## amorphous SiO2 with 4.1 OH per nm², reaction MoOF4 → MoOF3* + F* at a full inhibitor layer of acetic acid (bound by AcOH + OH* → C2H3O2* + H2O; 3.4 per nm²), less one molecule per cell,, 1.45 nm² cell
r2SCAN+rVV10 results
remark: not checked against measurements; one patch of a glass that a learned potential made; the slab has a lower form
transition-state energy relative to the separated reactants: 0.38 eV
reaction barrier from the adsorbed state: 1.48 eV
change in transition-state energy on inhibition, inhibited minus uninhibited, most favourable site on each surface: 0.63 eV
reaction energy before product desorption, relative to the separated reactants: 0.14 eV